DFT results

Compound & Symmetry & Case & expt. & Functional & Remark & Electron affinity (EA) [eV] \\
\hline
Janus SnSSe & - & freestanding sheet, 4 layers & - & PBE+D3(BJ) & doubtful & 5.02 \\
In5GaSe6 & Cm & sheet, 1 layer & - & rVV10 & doubtful & 4.73 \\
potassium trisulfide(100) slab & Cmc2_1 & 14.3 Å film & - & DFT (PBEsol) & - & 3.40 \\
Sn3MgO4 & I4mm & freestanding sheet, 2 layers & - & rev-vdW-DF2 & doubtful & 3.64 \\
lanthanum yttrium oxide(010) slab & P2_1/m & 7.5 Å film & - & rSCAN & - & 1.09 \\
zinc-blende cadmium oxide(110) slab & - & 10.8 Å film & - & HSE06+D3(BJ) & - & 5.04 \\
silica(010) slab & Cc & 4.4 Å film & SiO2 (amorphous): electron affinity = 0.9 eV (298 K) & RPBE & - & 1.98 \\
zinc silicon nitride(11-20) slab & P3m1 & 13.8 Å film & - & DFT (PBEsol) & - & 4.05 \\
InScN2(110) slab & P4/mmm & 9.1 Å film & - & DFT (PBEsol) & - & 3.75 \\
lithium zinc phosphide(110) slab & F-43m & 6.1 Å film & - & DFT (PBE) & - & 3.47 \\
AlBN2 & Pmc21 & (010) surface, 20.1 Å film & - & r2SCAN meta-GGA & - & 2.85 \\
SnSiO4(100) slab & C2 & 10.0 Å film & - & DFT (PBEsol) & - & 6.60 \\